First-principles data

[rev-vdW-DF2] Ru(C2H5)Cp(CO)2 adsorbed on Ru(0001) precovered with 7.5 H per nm², 1.59 nm² cell (remark: this method missed its lab check on clean surfaces): adsorption energy E_ads (negative = bound) = -2.60 eV, shift in adsorption energy vs. the clean surface (positive if weaker) = 0.21 eV
[r2SCAN+rVV10] CoCp(CO)2 adsorbed on bare RuAl(110), coverage 1.00 per nm², intact (remark: this method missed its lab check): adsorption energy (negative if bound) = -3.91 eV
[rev-vdW-DF2//r2SCAN+rVV10] H2/graphene (freestanding), coverage 0.77 per nm², intact: adsorption energy (negative if bound) = -0.05 eV
[rev-vdW-DF2] adsorbed TiF4 on Si–Ti-terminated C54-TiSi2(131) (lattice constants ordered a < b < c) (remark: this method missed its lab check; some starts fell apart, so it may be short-lived): adsorption energy E_ads (negative = bound) = -2.57 eV, formation energy relative to Ti(s), HF(g) and H2(g) = -8.27 eV
[RPA+rSE@PBEsol//r2SCAN+rVV10] SiMe3(NMe2) adsorbed on α-cristobalite SiO2(101) with 2.4 OSiMe3 and 2.4 OH per nm², coverage 0.61 per nm², intact (remark: not checked against measurements; one of several forms of this termination): adsorption energy (negative if bound) = -0.58 eV
[vdW-DF2] C2H4 adsorbed on TiN(111), with a full layer of NH in the places of the next N, coverage 1.08 per nm², intact (remark: not checked against measurements; an idealized termination): adsorption energy (negative if bound) = -0.21 eV
[RPBE-D3//r2SCAN+rVV10] aniline adsorbed on bare β-Ga2O3(010), coverage 0.73 per nm², intact (remark: the surface is metastable, as it has a lower form): adsorption energy (negative if bound) = -1.80 eV
[ωB97M-V//r2SCAN+rVV10] SiH4/InAs(110) adsorption system with a bare substrate, coverage 0.64 per nm², intact (remark: the same calculation in r2SCAN+rVV10 missed its lab check): adsorption energy (negative if bound) = -0.37 eV
[r2SCAN+rVV10] atomic fluorine on the bare GaN(10-10) surface, coverage 1.01 per nm² (remark: not checked against measurements): adsorption energy (negative if bound) = -3.96 eV, binding energy relative to ½ F2 (negative = more stable than ½ F2) = -3.10 eV
[ωB97M-V//r2SCAN+rVV10] XeF2 adsorbed on AlN(0001) with NH2 on 3/4 of the top Al atoms and NH3 on the remaining 1/4, coverage 1.00 per nm², intact (remark: not checked against measurements; the slab has an unscreened polarization field; at best metastable, as a reacted form is lower in r2SCAN+rVV10): adsorption energy (negative if bound) = -0.33 eV
[r2SCAN+rVV10//rev-vdW-DF2] SiI3CH2CHCH2 adsorbed on Co/Si-terminated CoSi(100) (remark: the same calculation in rev-vdW-DF2 missed its lab check; the slab's lower magnetic state isn't used): adsorption energy E_ads (negative = bound) = -2.66 eV, E_f (vs. CH4(g), SiH4(g), HI(g), H2(g)) = -1.58 eV
[rev-vdW-DF2//r2SCAN+rVV10] hexafluoroacetylacetone (enol) adsorbed on Ge(100)-(2×1), with one H on each dimer atom, coverage 0.78 per nm², intact (remark: not checked against measurements): adsorption energy (negative if bound) = -0.30 eV
[r2SCAN+rVV10//rev-vdW-DF2] O2 adsorbed on a (111) iridium surface already carrying 1.9 acetylacetonate groups per square nanometer, 1.61 nm² cell, acac: acetylacetonate (remark: the same calculation in rev-vdW-DF2 missed its lab check on clean surfaces; an adsorbed state may be short-lived): adsorption energy E_ads (negative = bound) = -1.87 eV
[r2SCAN+rVV10] GaMe3 adsorbed on β-Si3N4(0001) with 6.0 NH2 and 6.0 NH per nm², coverage 0.67 per nm², intact (remark: not checked against measurements): adsorption energy (negative if bound) = -1.07 eV
[rev-vdW-DF2//r2SCAN+rVV10] Sn(NMe2)4 adsorbed on amorphous InGaZnO4 with 6.9 OH per nm², coverage 0.86 per nm², intact (remark: not checked against measurements; one small patch, and a learned potential made the glass; the surface is metastable, as it has a lower form; at best metastable, as a reacted form is lower in r2SCAN+rVV10): adsorption energy (negative if bound) = -1.99 eV
[r2SCAN+rVV10] HexSH adsorbed on bare β-Mo2N(001), coverage 0.69 per nm², intact (remark: this method missed its lab check; the surface is metastable, as it has a lower form; at best metastable, as a reacted form is lower in r2SCAN+rVV10): adsorption energy (negative if bound) = -1.80 eV
[RPBE-D3//r2SCAN+rVV10] TaCl5 adsorbate on a bare silicon (100) substrate, p(2×2) buckled-dimer surface, coverage 0.85 per nm², intact (remark: the same calculation in r2SCAN+rVV10 missed its lab check; partly dissociated, with a bond stretched by over 18%; at best metastable, as a reacted form is lower in r2SCAN+rVV10): adsorption energy (negative if bound) = -1.85 eV
[HSE06-D3//r2SCAN+rVV10] NbF5 adsorbed on the hydroxylated (0001) surface of α-Al2O3, with 15.3 bridging OH groups per nm², coverage 0.73 per nm², intact (remark: not checked against measurements; counts from the monomer, though the vapour can be largely dimers; a bond of the surface opens): adsorption energy (negative if bound) = -1.82 eV
[HSE06-D3//r2SCAN+rVV10] N2O on pristine cubic (bixbyite) In2O3(111), coverage 0.56 per nm², intact: adsorption energy (negative if bound) = -0.44 eV
[ωB97M-V//r2SCAN+rVV10] GaMe3 adsorbed on bare monoclinic HfO2(-111), coverage 0.76 per nm², intact (remark: not checked against measurements): adsorption energy (negative if bound) = -1.62 eV
[ωB97M-V//r2SCAN+rVV10] pyridine adsorbed on fluorinated rutile TiO2(110), with 5.2 terminal F and 5.2 bridging F per nm², coverage 0.87 per nm², intact (remark: not checked against measurements; depends on the slab's thickness; the surface is metastable, as it has a lower form): adsorption energy (negative if bound) = -0.68 eV
[r2SCAN+rVV10] SiF4 adsorbed on Mo(110)-(2×1)-O with 0.5 ML O in threefold hollows, coverage 0.89 per nm², intact (remark: not checked against measurements; partly dissociated, with a bond stretched by over 18%; at best metastable, as a reacted form is lower in r2SCAN+rVV10): adsorption energy (negative if bound) = -0.44 eV
[HSE06-D3//r2SCAN+rVV10] WF6 on bare hex-La2O3(0001), coverage 0.83 per nm², intact (remark: not checked against measurements; a bond of the surface opens): adsorption energy (negative if bound) = -2.89 eV
[ωB97M-V//r2SCAN+rVV10] NO on hydroxylated bixbyite Y2O3(111) with 3.1 bridging OH per nm², coverage 0.52 per nm², intact (remark: not checked against measurements): adsorption energy (negative if bound) = -0.30 eV
[r2SCAN+rVV10] MeSH adsorbed on bare cubic TaN(100), distorted, coverage 0.65 per nm², intact (remark: this method missed its lab check; the thin slab distorts; the surface is metastable, as it has a lower form): adsorption energy (negative if bound) = -1.11 eV
[r2SCAN+rVV10//rev-vdW-DF2] AlH2(N(CH3)2) adsorbed on W(110) (remark: the same calculation in rev-vdW-DF2 missed its lab check): adsorption energy E_ads (negative = bound) = -3.97 eV, formation energy ΔEf with respect to solid aluminum and gaseous CH4, NH3 and H2 = -1.22 eV
[r2SCAN+rVV10//rev-vdW-DF2] Si3H8 adsorbed on Si-terminated NbSi2(10-12) (remark: the same calculation in rev-vdW-DF2 missed its lab check; some starts fell apart, so it may be short-lived): adsorption energy E_ads (negative = bound) = -1.59 eV, formation energy with SiH4(g) and H2(g) as reference states = -1.41 eV
[optB88-vdW//rev-vdW-DF2] NO adsorbed on Al-terminated Al3Ta(110) (remark: the same calculation in rev-vdW-DF2 missed its lab check): adsorption energy E_ads (negative = bound) = -2.66 eV, formation energy (gas-phase references: NH3, H2O, H2) = 1.44 eV
[RPBE//rev-vdW-DF2] Al(CH3CH(CH2)CH3)2(CH3) adsorbed on Al-terminated Al3Ti(110) (remark: the same calculation in rev-vdW-DF2 missed its lab check; some starts fell apart, so it may be short-lived): adsorption energy E_ads (negative = bound) = 0.36 eV, formation energy relative to Al(s), CH4(g) and H2(g) = 7.48 eV
[optB88-vdW//rev-vdW-DF2] Al(CH3)3 adsorbed on Al/Sc-terminated Al3Sc(111) precovered with 2.5 acac per nm², 2.03 nm² cell, acac: acetylacetonate (remark: the same calculation in rev-vdW-DF2 missed its lab check on clean surfaces; the layer rearranges into a higher form than its reference, and a lower one may exist): adsorption energy E_ads (negative = bound) = -0.97 eV
[optB88-vdW//rev-vdW-DF2] Al(N(CH3)2)2Cl adsorbate on the (110) face of IrAl terminated by aluminum and iridium (remark: the same calculation in rev-vdW-DF2 missed its lab check): adsorption energy E_ads (negative = bound) = -3.14 eV, ΔE_form, energy zero set by solid Al and CH4, NH3, HCl and H2 gases = -1.28 eV
[rev-vdW-DF2] SiH3I adsorbed on Si-terminated IrSi(011) (axes b < a < c) (remark: this method missed its lab check; some starts fell apart, so it may be short-lived): adsorption energy E_ads (negative = bound) = -0.58 eV, formation energy (gas-phase references: SiH4, HI, H2) = -1.24 eV